Simulation summary

[PBEsol] polar orthorhombic (Pca21) Hf₀.₅Zr₀.₅O₂ with Ce on 6.25% of the cation sites, (001) film biaxially strained by 0%, one Hf₁₅Zr₁₅Ce₂O₆₄ SQS, P reversal in 32 f.u., lowest path found, path unconstrained (remark: not checked against measurements): polarization switching barrier = 36.2 meV per formula unit